r2SCAN gives lanthanum palladium oxide (La4Pd3O8) (I4/mmm) (biaxially strained by -0.8% in the (001) plane) a lattice constant a of 4.107 Å, a lattice constant c of 25.82 Å, a density of 7.650 g/cm³, a mean distance to the nearest neighbour of 2.210 Å, a shortest distance from O to its first shell of neighbours of 2.053 Å and a longest distance from O to its first shell of neighbours of 2.390 Å.
v2-sregTM gives the Au-In-Sn compound AuInSn (R-3m) a density of states within about 0.2 eV of the Fermi level of 0.374 states/eV per atom.
r2SCAN gives In7P6Sb (R3m) (under +1.5% shear between [1-100] and [11-20]) a lowest optical phonon at the zone centre (negative if imaginary) of 25.86 cm⁻¹.
r2SCAN gives silver manganese lead selenide (Ag2MnPbSe4) (I-42m) a magnetic moment of 0.5 μB per atom.
r²SCAN+rVV10 predicts that TlGaSSe (C2/m) (remark: without LO-TO splitting) has a highest zone-center phonon of 312 cm⁻¹.
PBEsol predicts that lanthanum ruthenium germanide (LaRuGe) (P4/nmm) has a density of states within about 0.2 eV of the Fermi level of 0.774 states/eV per atom, a Drude plasma energy (mean over directions) of 3.320 eV, a Drude plasma energy (in the basal plane) of 3.129 eV, a Drude plasma energy (along c) of 3.673 eV, a resistivity times mean free path, ρλ (mean over directions) of 15.28 10⁻¹⁶ Ω m² and a resistivity times mean free path, ρλ (in the basal plane) of 17.10 10⁻¹⁶ Ω m².
PBEsol predicts that A15 Ta3Sn (-0.5% [111] uniaxial strain) (remark: doubtful: a reported test of magnetic order or of stability may not show what is said of it) has an energy relative to the unstrained cell of -0.336 meV/atom and a uniaxial stress, positive in tension of 0.732 GPa.
r2SCAN gives tetragonal silicon disulfide (biaxially strained by -1.6% in the (001) plane) a lowest optical phonon at the zone centre (negative if imaginary) of 127.8 cm⁻¹, a mean lattice thermal conductivity at 300 K of 15.06 W/(m K), a lattice thermal conductivity across the c axis at 300 K of 13.23 W/(m K), a lattice thermal conductivity along the c axis at 300 K of 18.74 W/(m K) and a mean lattice thermal conductivity at 300 K with a single isotope of each element of 15.35 W/(m K).
MACE-MPA-0 (machine-learned potential) gives BaIn2TeSe3 (C2) a volume of 35 Å³ per atom.
PBEsol predicts that Al7P2As3Sb2 (R3m) (biaxially strained by +3% in the (10-10) plane) has a lowest optical phonon at the zone centre (negative if imaginary) of 34.83 cm⁻¹.
TPSS gives SrMg3Cu2 (P6/mmm) (remark: doubtful: it includes the strain energy of another functional's geometry) a formation energy of 0.0 eV per atom.
PET-OMAD-S+D3(BJ) (machine-learned potential) predicts that sodium platinum telluride (NaPt2Te3) (R-3m) (remark: doubtful: it relaxed to a cell whose proportions differ from the given one's by over 8%) has a formation energy of -0.4 eV per atom.